Simulation summary

nitrogen-doped 4H-SiC (P6_3mc) containing 3.0×10²¹ cm⁻³ of substitutional N_Si (6.25% of that sublattice), charge-neutral periodic doping, quasicubic site bonded to 4 carbon atoms, cell fixed to the undoped r2SCAN lattice, dopant site symmetry m, no spin-orbit interaction by HSE06 on r2SCAN geometries (remark: not checked against measurements; another form is close in energy, and other methods may prefer it; the valence band edge is ill-defined) => calculated mean energy of the lowest minority-spin impurity band in the gap (above the valence band edge) 0.31 eV, calculated bottom of the lowest minority-spin impurity band in the gap (above the valence band edge) -0.28 eV, calculated top of the lowest minority-spin impurity band in the gap (above the valence band edge) 0.84 eV, fractional occupancy of the lowest in-gap impurity band in the minority spin channel 100 %, share on N of the lowest minority-spin impurity band in the gap 14 %, share of the lowest minority-spin intragap impurity band carried by the host atoms adjacent to the N dopant 39 %
4H-SiC (P63mc) with In on 2.08% of the C sites (1.0×10²¹ cm⁻³), periodic array of neutral dopants, site beside 4 Si (hexagonal), at the undoped r2SCAN lattice, site symmetry 3m, no spin-orbit coupling by DFT-r2SCAN (remark: not checked against measurements; another form is close in energy, and other methods may prefer it) => calculated mean energy of the lowest minority-spin impurity band in the gap (above the valence band edge) 1.29 eV, calculated bottom of the lowest minority-spin impurity band in the gap (above the valence band edge) 1.23 eV, calculated top of the lowest minority-spin impurity band in the gap (above the valence band edge) 1.32 eV, fractional occupancy of the lowest in-gap impurity band in the minority spin channel 100 %, share on In of the lowest minority-spin impurity band in the gap 30 %, share of the lowest minority-spin intragap impurity band carried by the host atoms adjacent to the In dopant 26 %